First-principles data

At the GGA-PBEsol level, Cs2KInBr3Cl (#6) shows a bulk modulus of 15 GPa.